{"compound": "unpassivated (110) face of rutile-structured SnO₂", "system": "ordered monolayer of the amine C12H27N (R-NH2 → RNH2*, R = dodecyl)", "method": "rev-vdW-DF2", "remark": "not checked against measurements; sensitive to the slab's thickness; a small difference, which magnifies errors", "differential reaction energy per molecule from 2.33 to 3.11 molecules/nm² (negative = favorable) [eV]": -2.0}